DFT results

## K2Ca2CuO2(CO3)2 [Cmce]
r2SCAN results
ΔE_f: -2.1 eV atom⁻¹

## K2URuO6 [Fm-3m]
r2SCAN results
ΔE_f: -2.3 eV atom⁻¹

## gold oxychloride (AuOCl) [R-3]
PBE results
ΔE_f: -0.2 eV atom⁻¹

## Rb3Cu2Ti2Cl13 [Pmm2]
r²SCAN+rVV10 results
ΔE_f: -1.8 eV atom⁻¹

## SrPb2Cl6 [P-62m]
r²SCAN+rVV10 results
ΔE_f: -1.9 eV atom⁻¹

## BaI2 [I41/amd]
PBE results
ΔE_f: -1.8 eV atom⁻¹
observed: BaI2 (Pnma): formation enthalpy -602 kJ/mol (298 K)

## Cu2CdSiSe4 [Pmn21]
r²SCAN+rVV10 results
ΔE_f: -0.5 eV atom⁻¹

## TiTaAl6 [P4/mmm]
PBE results
ΔE_f: -0.4 eV atom⁻¹

## LuZr2Ga3 [Cmcm]
r2SCAN results
ΔE_f: -0.7 eV atom⁻¹

## lanthanum oxide (La2O3) [R-3c]
r2SCAN results
ΔE_f: -3.6 eV atom⁻¹
observed: La2O3 (A-type, P-3m1): formation enthalpy -1793.7 kJ/mol, or -3.7181 eV/atom (298 K)

## AlI2Br [C2/m]
r²SCAN+D4 results
ΔE_f: -0.9 eV atom⁻¹

## BaCu2O4 [Cmmm]
r2SCAN results
ΔE_f: -1.4 eV atom⁻¹